First-principles data

PBEsol run on Pd (palladium), point defect Hᵢ⁰, 27-atom supercell (remark: doubtful) finished: mean density of states in a window of roughly ±0.4 eV centred on EF = 1.478 states/eV per atom
PBE run on LaIrIn5 (P4/mmm) finished: mean density of states in a window of roughly ±0.4 eV centred on EF = 0.343 states/eV per atom
r2SCAN+rVV10 run on cubic CoTiF₆ (Fm-3m, #225), point defect V_Co⁰, 32-atom supercell (remark: not the ground state) finished: mean density of states in a window of roughly ±0.4 eV centred on EF = 0.257 states/eV per atom, spin polarization near the Fermi level = -99.99 %, net magnetic moment of the simulation cell (spin only) = 11 μB, maximum local spin moment = 2.977 μB
LDA run on NbS2, sheet finished: mean density of states in a window of roughly ±0.4 eV centred on EF = 0.498 states/eV per atom
LDA run on tetragonal MgY₂Ge₂ (P4/mbm, #127), point defect Si_Ge, x_Si = 12.5% finished: mean density of states in a window of roughly ±0.4 eV centred on EF = 0.334 states/eV per atom
LAK run on monoclinic SiSn (Cm, #8), point defect Oᵢ⁰, 30-atom supercell finished: mean density of states in a window of roughly ±0.4 eV centred on EF = 0.060 states/eV per atom
r2SCAN+SOC run on trigonal In₂GaSb₃ (P3m1, #156) (remark: doubtful) finished: mean density of states in a window of roughly ±0.4 eV centred on EF = 0.033 states/eV per atom
PBE run on tetragonal Ti₂TaNi₂Al₁₁ (P4mm, #99), point defect V_Al⁰ (site 7 of 7), 32-atom supercell finished: mean density of states in a window of roughly ±0.4 eV centred on EF = 0.421 states/eV per atom
LDA run on (110)-oriented α-molybdenum monoboride surface, 6.5 Å slab finished: mean density of states in a window of roughly ±0.4 eV centred on EF = 0.500 states/eV per atom
LDA run on hexagonal TaMoS₄ (P-6m2, #187), point defect Sb_Ta, x_Sb = 25% finished: mean density of states in a window of roughly ±0.4 eV centred on EF = 0.219 states/eV per atom
SCAN run on cubic YPtSn (F-43m, #216) finished: mean density of states in a window of roughly ±0.4 eV centred on EF = 0.845 states/eV per atom
PBE run on hexagonal Au₂BiSn (P-6m2, #187) finished: mean density of states in a window of roughly ±0.4 eV centred on EF = 0.429 states/eV per atom